First-principles data

Within PBEsol+D3(BJ), Cd2Zn4S3Te2Se (space group Cm) (remark: doubtful: it includes the strain energy of another functional's geometry) is found to have an energy relative to the composition-weighted average of Cd$_{2}$Zn$_{4}$S$_{3}$Te$_{3}$ and Cd$_{2}$Zn$_{4}$S$_{3}$Se$_{3}$ in their Cm forms of 23.04 meV per atom.
Within PBEsol0, Zn$_{4}$Cd$_{2}$S$_{3}$TeSe$_{2}$ (space group #8) (remark: doubtful: it includes the strain energy of another functional's geometry) is found to have an energy relative to the composition-weighted average of Cd$_{2}$Zn$_{4}$S$_{3}$Te$_{3}$ and Cd$_{2}$Zn$_{4}$S$_{3}$Se$_{3}$ in their Cm forms of 15.27 meV per atom.